Simulation summary

- MgCd3 in P63/mmc: DFT (LDA) magnetic moment 0.00 μB/atom
- Fe7 Ni5 in No. 65: DFT (r2SCAN) shear modulus 64 GPa, Young's modulus 171 GPa